Within PBEsol, fully quasi-harmonic, GaAl4 [Cmcm] is found to have a direction-averaged CLTE (PBEsol, full QHA, T = 300 K) of 27.0 ppm/°C. Li2AuH2 [I4/mmm] was studied in r2SCAN, where its mass density equals 6.53 g cm⁻³, its E_coh equals 2.57 eV per atom and its Fermi-level density of states equals 0.181 per eV per atom.